Crystal, Space group, System, Method, Maximum first-shell O–neighbour separation r_max [Å], ε_⊥ (normal to the (100) plane) [%]
Ta2O5, C2/m, -1% biaxial strain in the (100) plane, PBE, 2.097, 0.592